Computed values

With r2SCAN+rVV10, we obtain for the band of the rock of CH3 bonded to Si (mixed with the antisymmetric Si-C stretch of CH3 bonded to Si; motion of the slab's own bonds; the 3rd highest in wavenumber of 3 such; 2 modes per cell) at the reacting site before the step O-SiMe3* + SiH(NMe2)3 → O-SiH(NMe2)2* + SiMe3(NMe2) (earlier: SiMe3(NMe2) binds at O-H and loses NMe2 as HNMe2) on hydroxylated α-cristobalite SiO₂(101) (single silanols, 4.9 OH/nm²) (1.6 nm² cell) (remark: such values missed their lab check in r2SCAN+rVV10; less sure, as it couples to atoms that were held) a minimum harmonic wavenumber among the band's modes of 665 cm^-1 and a harmonic frequency ω of the band's highest-frequency mode of 694 cm^-1. With r2SCAN+rVV10, we obtain for the band of the bend of GeH bonded to three Si (2 modes per cell) at the reacting site after the step H2O(g) → OH* + H* (at the two atoms of one dimer (bare Si and bare Ge)) on clean Si(001)-2×1 (2.4 nm² cell) (remark: the product may have lower forms) a minimum harmonic wavenumber among the band's modes of 545 cm^-1 and a harmonic frequency ω of the band's highest-frequency mode of 572 cm^-1.